Mo(110) slab with a p(2×1) array of O adatoms in threefold-coordinated hollows (½ monolayer), surface Mo atom (bonded to 2 O and 10 Mo, and to Br of the adsorbate; 1.1 Å below the adsorbate-free surface's top heavy atom) beside reacted HBr (split into Br (on Mo) and H (on Mo)), coverage 0.89 per nm² by r2SCAN ΔSCF on r2SCAN+rVV10 geometries (remark: other products may be lower) => Fermi-referenced Mo 3d5/2 XPS binding energy calibrated to a single measured peak 228.33 eV, Mo 3d5/2 relative binding energy (substrate line set to zero) 0.43 eV, initial-state term of ΔEB(Mo 3d5/2) relative to the substrate line 0.55 eV, relaxation contribution to the Mo 3d5/2 chemical shift with respect to the substrate peak -0.12 eV